Computed values

Task: estimate the r2SCAN result for hcp Ru (10-12)[1-210] symmetric tilt grain boundary containing V (substitutional at the most open Ru site, one solute per 0.69 nm²) (remark: this method missed its lab check).
Answer: impurity segregation energy with respect to the substitutional position in bulk Ru (negative = attractive) -0.05 eV